{"formula": "Sb3AsTe3", "sg": "#12", "case": "neutral As vacancy, 42 atoms per supercell, pure elements as reference", "xc": "HSE06+D3(BJ)", "remark": "doubtful: it includes the strain energy of another functional's geometry", "formation energy [eV]": 2.2}
{"formula": "TiCdK2O4", "sg": "#82", "case": "substitutional vanadium on the Ti site, site fraction 1/4", "xc": "HSE", "calculated width of the largest electronic gap close to EF [eV]": 2.557, "calculated occupied-unoccupied gap [eV]": 1.922, "total magnetization of the cell [μB]": 1, "max. atomic spin moment ms [μB]": 0.929}
{"formula": "AuSb3Se3", "sg": "#11", "case": "substitutional Bi on the Sb site (next to 2 Au and 3 Se), site fraction 1/12", "xc": "PET-MAD-S 1.6 (machine-learned potential)", "substitution energy E_sub [eV]": -0.1}
{"formula": "CaF2", "sg": "Fm-3m", "case": "Hf substituting for Ca, 1 in 8", "xc": "GGA-PBEsol", "substitution energy E_sub [eV]": 5.7}
{"formula": "ZnSc6Te2", "sg": "#189", "case": "substitutional Ti on the Sc site (12-fold site), site fraction 1/18", "xc": "HSE", "substitution energy E_sub [eV]": 0.4}
{"formula": "half-Heusler GaLiSi", "case": "(110)-oriented surface, t_film = 16.4 Å", "xc": "r²SCAN", "surface energy σ [J m⁻²]": 1.0}
{"formula": "TiMoAl4", "sg": "I-4m2", "case": "neutral Mo vacancy, 48-atom cell", "xc": "r²SCAN", "near-Fermi-level density of states (DOS, window half-width ≈ 0.4 eV) [states/eV per atom]": 0.511}
{"formula": "InMoMg2O6", "sg": "#146", "xc": "GGA-PBEsol", "max. atomic spin moment ms [μB]": 0.548}
{"formula": "Al4Ga3BN8", "sg": "#8", "case": "neutral B interstitial, 48 atoms per supercell", "xc": "BLYP", "total magnetization of the cell [μB]": 1, "max. atomic spin moment ms [μB]": 0.270}
{"formula": "IrLiNa2Cl6", "sg": "#146", "case": "neutral Li vacancy, 40 atoms per supercell", "xc": "r²SCAN", "total magnetization of the cell [μB]": 1, "max. atomic spin moment ms [μB]": 0.187}
{"formula": "SrS", "case": "(001) film, about 15 Å thick, with Zn for the outermost Sr", "xc": "LAK", "VBM depth below vacuum [eV]": 6.8}
{"formula": "SnIn4Mg4", "sg": "#139", "case": "(001)-oriented surface, t_film = 4.4 Å", "xc": "r2SCAN+SOC", "surface energy σ [J m⁻²]": 0.6}
{"formula": "AlRuMo", "sg": "#107", "case": "(110)-oriented surface, t_film = 8.3 Å", "xc": "HSE", "work function [eV]": 4.6}
{"formula": "RuTiBa2O6", "sg": "#139", "case": "substitutional La on the Ba site, site fraction 1/6", "xc": "BEEF-vdW", "remark": "doubtful: it includes the strain energy of another functional's geometry", "substitution energy E_sub [eV]": -1.7}
{"formula": "Al2SiSe", "sg": "#122", "xc": "HSE", "Voigt–Reuss–Hill shear modulus [GPa]": 35.77, "Young's modulus (Voigt–Reuss–Hill average) [GPa]": 90.82, "C11 [GPa]": 96.64, "C12 [GPa]": 51.89, "C13 [GPa]": 47.90, "C33 [GPa]": 102.8}
{"formula": "ordered Ta0.375Nb0.625Co", "sg": "#8", "xc": "r²SCAN", "Ta–neighbour distance averaged over the 7 closest atoms [Å]": 2.571, "Nb–neighbour distance averaged over the 7 closest atoms [Å]": 2.573}
{"formula": "AcOH", "sg": "#166", "case": "substitutional P on the O site, site fraction 1/8", "xc": "TM", "total magnetization of the cell [μB]": 1}
{"formula": "C15b Laves phase SnCu4Mg", "case": "substitutional Pb on the Sn site, site fraction 1/4", "xc": "DFT-LDA", "remark": "doubtful: it includes the strain energy of another functional's geometry", "substitution energy E_sub [eV]": 0.6}
{"formula": "GaFe6", "sg": "#166", "case": "(0001)-oriented surface, t_film = 11.4 Å", "xc": "r²SCAN", "net magnetic moment μ [Bohr magnetons per atom]": 2.3}
{"formula": "GaInS2Se", "sg": "#8", "case": "(010)-oriented surface, t_film = 5.7 Å", "xc": "GGA-PBEsol", "VBM depth below vacuum [eV]": 5.8}
{"formula": "CdBaO2", "sg": "#62", "xc": "GGA-PBEsol", "heat of formation [eV per atom]": -1.9}
{"formula": "InLaPo2", "sg": "#38", "xc": "GGA-PBEsol", "heat of formation [eV per atom]": -0.9}
{"formula": "MgKRbH4", "sg": "#107", "case": "(100)-oriented surface, t_film = 4.1 Å", "xc": "DFT-LDA", "remark": "doubtful: it includes the strain energy of another functional's geometry", "surface energy σ [J m⁻²]": 0.4}
{"formula": "LaSeCl", "sg": "Pnma", "case": "neutral Cl interstitial, 24-atom cell", "xc": "HSE", "calculated width of the largest electronic gap close to EF [eV]": 2.171, "calculated occupied-unoccupied gap [eV]": 0.000}